{"formula": "unfunctionalized TiN(100)", "case": "ordered monolayer of the sulfonic acid C6H6O3S (R-SO3H → RSO3* + ½ H2, R = phenyl), 3.74 × 10¹⁴ molecules/cm², 1 per cell", "xc": "rev-vdW-DF2", "remark": "this kind of calculation missed its lab check; such tilts were far too large", "tilt angle of the tails relative to the surface normal [°]": 39}
{"formula": "pristine Pt(111)", "case": "ordered monolayer of the phosphonic acid C6H2F5O3P (R-PO(OH)2 → RPO3H* + ½ H2, R = pentafluorophenyl), 3 × 10¹⁴ molecules/cm², 1 per cell", "xc": "rev-vdW-DF2", "remark": "this kind of calculation missed its lab check; such tilts were far too large", "tilt angle of the tails relative to the surface normal [°]": 27}
{"formula": "pristine Ir(111)", "case": "ordered monolayer of the amine C18H39N (R-NH2 → RNH2*, R = octadecyl), 3.93 × 10¹⁴ molecules/cm², 1 per cell", "xc": "rev-vdW-DF2", "remark": "this kind of calculation missed its lab check; such tilts were far too large", "tilt angle of the tails relative to the surface normal [°]": 47}
{"formula": "uncoated beta-Ga2O3(010)", "case": "ordered monolayer of the amine C8H19N (R-NH2 → RNH2*, R = octyl), 1.46 × 10¹⁴ molecules/cm², 1 per cell", "xc": "rev-vdW-DF2", "remark": "this kind of calculation missed its lab check; such tilts were far too large", "tilt angle of the tails relative to the surface normal [°]": 85}
{"formula": "bare anatase TiO2(101)", "case": "ordered monolayer of the carboxylic acid C7HF5O2 (R-COOH → RCOO* + H*, R = pentafluorophenyl, H* on a surface anion), 2.58 molecules per nm², 1 per cell", "xc": "rev-vdW-DF2", "remark": "this kind of calculation missed its lab check; such tilts were far too large", "tilt angle of the tails relative to the surface normal [°]": 53}
{"formula": "bare (001) face of tetragonal W2N adopting the β-Mo2N structure", "case": "ordered monolayer of the carboxylic acid C5H10O2 (R-COOH → RCOO* + ½ H2, R = butyl), 5.46 × 10¹⁴ molecules/cm², 1 per cell", "xc": "rev-vdW-DF2", "remark": "this kind of calculation missed its lab check; such tilts were far too large", "tilt angle of the tails relative to the surface normal [°]": 28}
{"formula": "bare RuAl(110)", "case": "ordered monolayer of the sulfonic acid C10H5F17O3S (R-SO3H → RSO3* + ½ H2, R = 1H,1H,2H,2H-perfluorodecyl), 2.66 molecules per nm², 1 per cell", "xc": "rev-vdW-DF2", "remark": "this kind of calculation missed its lab check; r2SCAN+rVV10's magnetism here may be an artefact; such tilts were far too large", "tilt angle of the tails relative to the surface normal [°]": 51}
{"formula": "unfunctionalized GaN(10-10)", "case": "ordered monolayer of the phosphonic acid C10H6F17O3P (R-PO(OH)2 → RPO3H* + H*, R = 1H,1H,2H,2H-perfluorodecyl, H* on a surface anion), 2.03 × 10¹⁴ molecules/cm², 1 per cell", "xc": "rev-vdW-DF2", "remark": "this kind of calculation missed its lab check; such tilts were far too large; protons moved, so the layer isn't quite the equation's product", "tilt angle of the tails relative to the surface normal [°]": 63}
{"formula": "pristine Nb(110)", "case": "ordered monolayer of the thiol C8H18S (R-SH → RS* + ½ H2, R = octyl), 4.34 × 10¹⁴ molecules/cm², 1 per cell", "xc": "rev-vdW-DF2", "remark": "this kind of calculation missed its lab check; such tilts were far too large", "tilt angle of the tails relative to the surface normal [°]": 38}
{"formula": "unfunctionalized ZrN(100)", "case": "ordered monolayer of the amine C8H19N (R-NH2 → RNH2*, R = octyl), 4.77 × 10¹⁴ molecules/cm², 1 per cell", "xc": "rev-vdW-DF2", "remark": "this kind of calculation missed its lab check; such tilts were far too large", "tilt angle of the tails relative to the surface normal [°]": 27}